Simulation summary

- LaRhSi3 (I4mm): r2SCAN meta-GGA ρ(300 K) for 8 nm × 8 nm wire from r2SCAN 47.9 μΩ·cm
- B4Co4Y (P42/nmc, no. 137): r2SCAN, for the best-conducting or the mean polarisation (remark: above a zero of ε1 at 0.73 eV that is too damped to count) lowest plasmon energy (best-conducting or mean polarization) 20.34 eV
- LiMgSb2Y (P3m1, no. 156): HSE06 hybrid DFT theoretical minimum direct energy gap 1.87 eV
- AsBeNi (F-43m, no. 216): r2SCAN meta-GGA phonon-limited resistivity at 300 K along the most conductive direction (r2SCAN) 18.20 μΩ·cm, resistivity ratio of the least conductive to the most conductive direction at the r2SCAN level 1, phonon-limited electrical resistivity at 77 K from the Ziman formula 2.75 μΩ·cm, temperature coefficient of the phonon-limited resistivity at 300 K in r2SCAN 0.38 % per K, Drude relaxation time at 300 K (r2SCAN) 5.4 fs, unscreened plasma frequency ωp from the r²SCAN functional 7.09 eV
- Cd4GeI4 (I-4, no. 82): r2SCAN+rVV10 E_form -0.37 eV atom⁻¹
- I6K2MgSn (P312, no. 149): DD-r2SCANH with spin-orbit coupling theoretical VBM–CBM gap 4.12 eV
- Br2CdCl4Sr2 (C2, no. 5): r2SCAN+D3 calculated density 3.68 g/cc, formation energy with respect to competing phases 107 meV/atom
- Sn3O4 (P21/c): r2SCAN meta-GGA E_form -1.59 eV atom⁻¹
- HHf (P4/nmm, no. 129): r2SCAN meta-GGA E_form -0.39 eV atom⁻¹
- Hf3In2RhZr3 (P-62m, no. 189): r2SCAN meta-GGA logarithmic average phonon frequency ω_log in r2SCAN 9.6 meV, clean-limit London penetration depth (r2SCAN) 80 nm, intrinsic coherence length ξ0 37 nm, r2SCAN superconducting gap anisotropy on the Fermi surface 79 %, r2SCAN-calculated λ × mean-squared phonon energy 134 meV²
- Ba2PtRb2 (R-3m, no. 166): r2SCAN+rVV10 volume 59.3 Å^3/atom
- IrI2Cl (P-1): r2SCAN+rVV10 E_form -0.38 eV atom⁻¹